1. gas-phase oxidative addition of H2S to Ru(CO)4 to form RuH(SH)(CO)4: ωB97X-D3(BJ) separation in the product of the sulfur and hydrogen atoms whose bond was cleaved 2.86 Å, Mayer bond order of the broken S-H bond in the product 0.00, length of the new ruthenium–sulfur bond in the reaction product 2.43 Å, Mayer bond order of the new Ru-S bond in the product 0.90, length of the new ruthenium–hydrogen bond in the reaction product 1.62 Å, Mayer bond order of the new Ru-H bond in the product 0.84